| Formula | Symmetry | Theory | Remark | Heat of formation [eV per atom] |
|---|---|---|---|---|
| ZnAl₂Se₄ (zinc aluminum selenide) | P4̄2m | DFT-PBEsol | - | -0.79 |
| Ga₆PN₃Sb₂ | Cm | DFT (r2SCAN) | - | -0.06 |
| Ca₃Sc₂O₇ (calcium scandium oxide) | I4/mmm | DFT (r2SCAN) | - | -2.93 |
| intermetallic V₆RhPd | Pm3̄ | hybrid DFT (HSE06) | - | -0.30 |
| intermetallic ScInGaAl | Pmmm | r2SCAN+SOC | - | -0.42 |
| SrPbTi2O6 | Pmm2 | DFT (LDA) | doubtful: it includes the strain energy of another functional's geometry | -3.07 |
| intermetallic BaYIn₂ | P4/mmm | DFT (r2SCAN) | - | -0.59 |
| AlNb₂GaSb₂ (aluminum niobium gallium antimonide) | P4̄m2 | mBEEF | - | -0.32 |